N_O near the a-HfO2/a-In3GaZn2O8 interface (site with 2 Hf, 1 In and 1 Zn neighbors in amorphous HfO2, 0.5 Å away from interface 1) was studied in r²SCAN (remark: one site in one model; a metastable level in HSE06; the same calculation in HSE06 missed its lab check), where its (0/-1) charge transition level above the VBM of amorphous In3GaZn2O8 equals 0.14 eV.